With DFT-PBEsol, we obtain for Bi at the Ge position (Bi_Ge) in Fe2Pt5Ge (iron platinum germanide) (space group Pbam, #55) (1 out of 4) a lattice constant a of 5.463 Å, a lattice constant b of 10.95 Å, a lattice constant c of 3.902 Å, a mean distance from the doped site to its 12 nearest neighbours of 2.834 Å and a change in volume per atom of 2.460 %. With DFT-HSE06, we obtain for a neutral Sr vacancy (V_Sr) in Sr4Au3Bi intermetallic (space group I4/mmm, #139) (32 atoms per supercell) a density of states within about 0.4 eV of the Fermi level of 0.371 states/eV per atom. Calculations on Zn3In2Ge3N8 (space group Cmm2, #35) with DFT-r2SCAN yield a density of states within about 0.4 eV of the Fermi level of 0.071 states/eV per atom. Calculations on P at the N position (P_N) in Ti4SnSiN2 (space group P-6m2, #187) (1 out of 8) with r2SCAN+SOC yield a substitution energy of 2.72 eV. Calculations on the neutral vacancy (V_Fe) (12-fold site) in A15 Fe (pure-element reservoirs, 32-atom supercell) with DFT-PBEsol yield a formation energy of 2.53 eV. Calculations on Fe4CoPt3 intermetallic (space group I4/mmm, #139) with DFT-HSE06 (remark: doubtful: it includes the strain energy of another functional's geometry) yield a formation energy of -0.45 eV per atom. Calculations on MgHgZn4S6 (magnesium mercury zinc sulfide) (space group P3m1, #156) with DFT-HSE06 yield a calculated widest gap near the Fermi level of 2.061 eV and a calculated gap between filled and empty levels of 2.061 eV. Calculations on the (100) surface of YSc2ZrSb2 (yttrium scandium zirconium antimonide) (space group I4mm, #107) (film 6.2 angstroms in thickness) with SCAN+rVV10 yield a calculated band gap of 0.00 eV. Calculations on a neutral Si vacancy in V5Ga2Si (space group Fmmm) (32-atom cell) with DFT (LDA) yield a density of states within about 0.4 eV of the Fermi level of 0.749 states/eV per atom. With PET-MAD-S 1.6 (machine-learned potential), we obtain for Cs6Sn2Bi3Sb3 (cesium tin bismuth antimonide) (space group P1, #1) a bulk modulus of 15 GPa. With r2SCAN+rVV10, we obtain for Mn at the Ta position (Mn_Ta) in TiTaW intermetallic (space group P3m1, #156) (1 out of 9) (remark: doubtful: it includes the strain energy of another functional's geometry) a substitution energy of 0.41 eV. With MS0, we obtain for ZrNb11Mo20 intermetallic (space group I4/mmm, #139) a density of states within about 0.4 eV of the Fermi level of 0.588 states/eV per atom. With DFT-PBEsol, we obtain for Cu3ZnF8 (copper zinc fluoride) (space group Cm, #8) (remark: doubtful) a spin polarisation near the Fermi level of -67.21 %. With DFT-HSE06, we obtain for the (110) surface of TiPtAu intermetallic (space group I4mm, #107) (film 9.4 angstroms in thickness) a calculated band gap of 0.00 eV. With MVS, we obtain for K at the Sr position (K_Sr) in Sr2SnO4 (strontium tin oxide) (space group P42/ncm, #138) (1 out of 8) a net spin moment of the cell of 1.038 μB and a largest spin moment on one atom of 0.150 μB. With DFT-r2SCAN, we obtain for the (100) surface of NpAl4 intermetallic (space group Imma, #74) (film 4.4 angstroms in thickness) (remark: not the ground state) a work function of 3.57 eV. With rev-vdW-DF2, we obtain for a 2D slab of Bi2Sb4SeTe8 (space group Cm, #8) (1L) a hole mass (harmonic mean over directions) of 0.504 m_e. Calculations on a 2D slab of Mg2BrI3 (space group Pm, #6) (layer count 3) with HSE06+D3 yield an electron affinity of 2.41 eV. With PBEsol+DMFT, we obtain for the (10-11) surface of Fe3GaAl (space group R-3m) (4.2 Å film) a largest lasting moment of a d shell in the paramagnet of 1.810 μB and a largest instantaneous moment of a d shell of 2.307 μB. With DFT-r2SCAN, we obtain for the (110) surface of MnCoGa (space group I4mm) (6.3 Å film) (remark: doubtful) a work function of 4.64 eV. With DFT-r2SCAN, we obtain for a neutral Rh vacancy (5-fold site) in YRh2As2 (space group P4/nmm) (30-atom cell) a density of states within about 0.4 eV of the Fermi level of 0.511 states/eV per atom. As measured, Ni3S2 (R32) has a formation enthalpy of -47.5 kcal/mol (298 K, H2-H2S equilibrium). With DFT-r2SCAN, we obtain for rhombohedral Ni3S2 a formation energy of -0.45 eV per atom. Calculations on Ca4IrZn (space group C2/c) with DFT (LDA) yield a formation energy of -0.26 eV per atom. With PET-OMat-S (machine-learned potential), we obtain for a neutral Si vacancy (V_Si) (site 6 of 9) in SnGe2Si13 (space group Cm, #8) (pure-element reservoirs, 32-atom supercell) (remark: doubtful: the cell, or its vacuum, may be too small for this result) a formation energy of 2.06 eV. Calculations on Mg at the Ag position (Mg_Ag) in Au2Ag intermetallic (space group Fddd, #70) (1 out of 8) with DFT-PBEsol yield a density of states within about 0.4 eV of the Fermi level of 0.301 states/eV per atom. With DFT-r2SCAN, we obtain for NbMoRu6 intermetallic (space group P4/mmm, #123) a density of states within about 0.4 eV of the Fermi level of 0.997 states/eV per atom. With DFT-r2SCAN, we obtain for CsRbAu2O2 (cesium rubidium gold oxide) (space group Immm, #71) a volume of 25.6 Å³ per atom. With DFT-PBEsol, we obtain for a (100) film of TaV5C4 (about 12 Å thick (on the ordered crystal's own axes)) a work function of 4.45 eV. With r2SCAN+SOC, we obtain for Ti at the Ta position (Ti_Ta) in TaWMoP3 (tantalum tungsten molybdenum phosphide) (space group R3, #146) (1 out of 4) a substitution energy of -0.74 eV. With rev-vdW-DF2, we obtain for HfZr3Sn2S4Se8 (space group Cm, #8) a volume of 24.5 Å³ per atom. With rev-vdW-DF2, we obtain for Lu at the Y position (Lu_Y) in Y3Rh2NiIn3 intermetallic (space group P31m, #157) (1 out of 9) a density of states within about 0.4 eV of the Fermi level of 0.649 states/eV per atom. With r2SCAN+D4, we obtain for SrAu2SiSe4 (space group I222, #23) an electron effective mass of 0.26 electron masses.